Computed values

monoclinic zirconium molybdate [C2/c], vanadium substituting for Mo, 1 of 8 replaced by HSE06 (remark: doubtful: the cell isn't fully relaxed) → calculated widest gap in the density of states around E$_{F}$ 2.234 eV, calculated HOMO-LUMO energy gap ΔE$_{HL}$ 2.234 eV, total spin magnetic moment of the cell 1 μ_B, maximum atom-resolved spin moment 0.805 μ_B
Sn$_{5}$STe$_{4}$ [C2/m], neutral O interstitial defect (O$_{\mathrm{i}}$), periodic cell with 30 atoms by HSE06 → calculated widest gap in the density of states around E$_{F}$ 0.319 eV, calculated HOMO-LUMO energy gap ΔE$_{HL}$ 0.000 eV
MgPb$_{2}$SnTe$_{4}$ [P2/m], neutral antisite Mg on the Pb sublattice (MgPb) (site 2 of 2), periodic cell with 32 atoms by r2SCAN → calculated widest gap in the density of states around E$_{F}$ 0.417 eV, calculated HOMO-LUMO energy gap ΔE$_{HL}$ 0.417 eV
Zr$_{2}$TiSiO$_{8}$ [Cmm2], neutral Zr vacancy defect (VZr) (site 2 of 2), periodic cell with 48 atoms by RS-DDH → calculated widest gap in the density of states around E$_{F}$ 1.530 eV, calculated HOMO-LUMO energy gap ΔE$_{HL}$ 0.964 eV, total spin magnetic moment of the cell 2 μ_B, maximum atom-resolved spin moment 0.739 μ_B
RbKSc2S4 [P-6m2] by PBE0 → calculated widest gap in the density of states around E$_{F}$ 3.551 eV, calculated HOMO-LUMO energy gap ΔE$_{HL}$ 3.551 eV
SrBeAsH [P3m1], neutral H self-interstitial (H$_{\mathrm{i}}$), periodic cell with 36 atoms by TASK → calculated widest gap in the density of states around E$_{F}$ 1.965 eV, calculated HOMO-LUMO energy gap ΔE$_{HL}$ 0.000 eV
InGa$_{3}$P$_{2}$As$_{2}$ [P-4m2] by HSE06 → calculated widest gap in the density of states around E$_{F}$ 1.483 eV, calculated HOMO-LUMO energy gap ΔE$_{HL}$ 1.483 eV
MoOBr4 [I4], neutral Br vacancy, 30-atom cell by HSE06 → calculated widest gap in the density of states around E$_{F}$ 0.414 eV, calculated HOMO-LUMO energy gap ΔE$_{HL}$ 0.273 eV, total spin magnetic moment of the cell 1 μ_B, maximum atom-resolved spin moment 0.467 μ_B